cubic diamond (carbon), iron at a substitutional site (Fe$_\text{C}$)
functional: r2SCAN with HSE06 band edges
remark: this method missed its lab check
most positive stable charge: 1 e
lowest stable net charge: -1 e

α-germanium(II) telluride, boron-on-tellurium substitution (B$_\text{Te}$)
functional: DD-RSH-CAM
remark: this method missed its lab check
most positive stable charge: 0.00 e
lowest stable net charge: -3 e

IGZO (space group R3m), nitrogen in an interstitial position (N$_\text{i}$)
functional: DD-RSH-CAM
remark: a lower state may be missing; a further charge may be stable; this method missed its lab check
most positive stable charge: 3 e
lowest stable net charge: 0.00 e

wurtzite cadmium monosulfide (space group P6$_3$mc), chlorine in an interstitial position (Cl$_\text{i}$)
functional: DD-RSH-CAM
remark: a lower state may be missing; this method missed its lab check
most positive stable charge: 1 e
lowest stable net charge: -1 e

Dy2O3 (space group Ia-3), As on O's site
functional: DD-RSH-CAM
remark: a further charge may be stable; this method missed its lab check
most positive stable charge: 5 e
lowest stable net charge: -1 e

β-trisilicon tetranitride, yttrium-on-silicon substitution (Y$_\text{Si}$)
functional: r2SCAN with HSE06 band edges
remark: a further charge may be stable; this method missed its lab check
most positive stable charge: 0.00 e
lowest stable net charge: -1 e

FeSi-type RuSi (space group P213), interstitial Al
functional: hybrid DFT (HSE06)
remark: a lower state may be missing; a further charge may be stable; this method missed its lab check
most positive stable charge: 3 e
lowest stable net charge: 0.00 e

YAG (yttrium aluminium garnet) (space group Ia$\bar{3}$d), ruthenium in an interstitial position (Ru$_\text{i}$)
functional: DD-RSH-CAM
remark: a lower state may be missing; a further charge may be stable; a charge may not be stable; the carriers may be the host's own; this method missed its lab check
most positive stable charge: 6 e

tausonite (strontium titanium trioxide), nickel-on-strontium substitution (Ni$_\text{Sr}$)
functional: DD-RSH-CAM
remark: this method missed its lab check
most positive stable charge: 2 e

4H-SiC (space group P63mc), Ni on Si's site, on the 2b site with 4 C neighbours at a mean 1.89 Å
functional: hybrid DFT (HSE06)
remark: this method missed its lab check
most positive stable charge: 1 e
lowest stable net charge: -2 e

disilicon dinitride oxide (space group Cmc2$_1$), cobalt in an interstitial position (Co$_\text{i}$)
functional: DD-RSH-CAM
remark: a lower state may be missing; a charge may not be stable; the carriers may be the host's own; this method missed its lab check
most positive stable charge: 3 e

monoclinic gallium sesquioxide, chromium-on-gallium substitution (Cr$_\text{Ga}$), Wyckoff position 4i, 6-fold coordinated by O, average bond length 2.00 Å
functional: r2SCAN with HSE06 band edges
remark: a further charge may be stable; the carriers may be the host's own; a charge may not be stable; this method missed its lab check
most positive stable charge: 2 e

wurtzite CdSe (space group P63mc), Gd on Cd's site
functional: r2SCAN+rVV10 with HSE06 band edges
remark: this method missed its lab check
most positive stable charge: 1 e
lowest stable net charge: 0.00 e

rhombohedral dibismuth tritelluride, arsenic-on-tellurium substitution (As$_\text{Te}$), 6c site, 3 Bi and 2 Te neighbors at an average distance of 3.36 Å
functional: hybrid DFT (HSE06)
remark: this method missed its lab check
most positive stable charge: 0.00 e
lowest stable net charge: -1 e

wurtzite ZnO (space group P63mc), interstitial As
functional: hybrid DFT (HSE06)
remark: a lower state may be missing; a further charge may be stable; this method missed its lab check
most positive stable charge: 3 e
lowest stable net charge: 0.00 e

bixbyite scandium sesquioxide, chromium-on-scandium substitution (Cr$_\text{Sc}$), Wyckoff 8a site, 6-fold coordinated by O, mean neighbour distance 2.12 Å
functional: r2SCAN with HSE06 band edges
remark: the carriers may be the host's own; a charge may not be stable; this method missed its lab check
most positive stable charge: 3 e

germanium atom replacing selenium in a free-standing 2H-MoSe$_2$ monolayer
functional: dielectric-dependent range-separated hybrid r2SCAN
remark: a charge is only barely stable
stable charge state, max.: 1 e
lower end of the range of stable charges: -2 e

tetragonal magnesium difluoride, hydrogen in an interstitial position (H$_\text{i}$)
functional: r2SCAN with HSE06 band edges
remark: a further charge may be stable
most positive stable charge: 1 e
lowest stable net charge: -1 e

macedonite (lead(II) titanate), gallium-on-lead substitution (Ga$_\text{Pb}$)
functional: DD-RSH-CAM
remark: this method missed its lab check
most positive stable charge: 1 e
lowest stable net charge: -1 e

polar orthorhombic zirconium(IV) oxide, cobalt in an interstitial position (Co$_\text{i}$)
functional: DD-RSH-CAM
remark: a lower state may be missing; a charge may not be stable; a further charge may be stable; the carriers may be the host's own; this method missed its lab check
most positive stable charge: 4 e

zinc-blende ZnSe (space group F$\bar{4}$3m), yttrium-on-zinc substitution (Y$_\text{Zn}$)
functional: hybrid DFT (HSE06)
remark: this method missed its lab check
most positive stable charge: 1 e
lowest stable net charge: 0.00 e

HfZrO4 (space group P-1), La on Hf's site, an ordered alloy
functional: DD-RSH-CAM
remark: a further charge may be stable; this method missed its lab check
most positive stable charge: 1 e
lowest stable net charge: -1 e

cubic zinc telluride, aluminum-on-zinc substitution (Al$_\text{Zn}$)
functional: hybrid DFT (HSE06)
remark: a charge may not be stable; a further charge may be stable; this method missed its lab check
most positive stable charge: 1 e
lowest stable net charge: -1 e

rutile titanium(IV) oxide, magnesium-on-titanium substitution (Mg$_\text{Ti}$)
functional: hybrid DFT (HSE06)
remark: a further charge may be stable
most positive stable charge: 0.00 e
lowest stable net charge: -2 e

alpha-tin(II) oxide, aluminum in an interstitial position (Al$_\text{i}$)
functional: hybrid DFT (HSE06)
remark: a lower state may be missing; a further charge may be stable; this method missed its lab check
most positive stable charge: 1 e
lowest stable net charge: 0.00 e

boron nitride (space group F$\bar{4}$3m), molybdenum in an interstitial position (Mo$_\text{i}$)
functional: DD-RSH-CAM
remark: a lower state may be missing; a charge may not be stable; this method missed its lab check
most positive stable charge: 4 e

wurtzite AlN (space group P63mc), Ni on Al's site
functional: hybrid DFT (HSE06)
remark: this method missed its lab check
most positive stable charge: 1 e
lowest stable net charge: -2 e

zinc-blende GeSi, gallium-on-germanium substitution (Ga$_\text{Ge}$)
functional: r2SCAN with HSE06 band edges
remark: this method missed its lab check
most positive stable charge: 0.00 e
lowest stable net charge: -1 e

GaAl$_7$N$_8$ (space group Cm), sodium-on-aluminum substitution (Na$_\text{Al}$), ordered alloy, Wyckoff position 2a, coordinated by 4 N at an average distance of 1.90 Å
functional: r2SCAN with HSE06 band edges
remark: a further charge may be stable
most positive stable charge: 0.00 e

baddeleyite-type hafnium(IV) oxide, selenium-on-oxygen substitution (Se$_\text{O}$), 4e Wyckoff site with mixed coordination by hafnium (3) and oxygen (1), ⟨d⟩ = 2.19 Å over all neighbours
functional: DD-RSH-CAM
remark: a further charge may be stable
most positive stable charge: 6 e
lowest stable net charge: -2 e

Bi on Cl's site in free-standing monolayer BiOCl
functional: dielectric-dependent range-separated hybrid r2SCAN
remark: a further charge may be stable
stable charge state, max.: 2 e
lower end of the range of stable charges: -2 e

diamond cubic elemental silicon (space group Fd$\bar{3}$m), molybdenum in an interstitial position (Mo$_\text{i}$)
functional: r2SCAN with HSE06 band edges
remark: a lower state may be missing
most positive stable charge: 1 e
lowest stable net charge: 0.00 e